Computed values

r2SCAN predicts that Ag2Mg3Sr (P6/mmm) has an elastic tensor component C11 of 62.2 GPa, an elastic tensor component C12 of 24.6 GPa, an elastic tensor component C13 of 35.2 GPa, an elastic tensor component C33 of 79.0 GPa and an elastic tensor component C44 of 25.8 GPa.

r²SCAN+U gives USrLi2F8 (I-4) an average Bader volume per Li atom of 3.1 Å^3, an average Bader volume per Sr atom of 15.9 Å^3, an average Bader volume per U atom of 15.6 Å^3 and an average Bader volume per F atom of 15.1 Å^3.

r2SCAN gives Pd6AgBi2 (C2/m) a Pd 4d partial density of states at the Fermi level per eV per Pd atom of 0.31, an Ag 4d partial density of states at the Fermi level per eV per Ag atom of 0.047, a Bi 6s partial density of states at the Fermi level per eV per Bi atom of 0.084 and a Bi 6p partial density of states at the Fermi level per eV per Bi atom of 0.40.

r2SCAN predicts that Sc3Mo3Ru10B4 (Amm2) has a shortest Ru–B bond length of 2.18 Å, a shortest Mo–Ru bond length of 2.57 Å, a shortest Mo–B bond length of 2.69 Å and a shortest Sc–B bond length of 2.69 Å.